{"compound": "elementary step Al(C2H5)Cl* → AlCl* + C2H5* on the (100) surface of NiAl", "method": "non-spin-polarized r2SCAN+rVV10//rev-vdW-DF2 in VASP", "remark": "the same calculation in rev-vdW-DF2 missed its lab check; these minima needn't be the lowest", "forward reaction barrier relative to the local minimum directly before the TS [eV]": 0.206, "reverse E_a from the product-side minimum next to the TS [eV]": 0.919}
{"compound": "reaction AlCl* + H* → Al* + HCl* on θ-CuAl2(101)", "method": "non-spin-polarized r2SCAN+rVV10//rev-vdW-DF2 in VASP", "remark": "the same calculation in rev-vdW-DF2 missed its lab check; these minima needn't be the lowest", "forward reaction barrier relative to the local minimum directly before the TS [eV]": 1.467, "reverse E_a from the product-side minimum next to the TS [eV]": 0.251}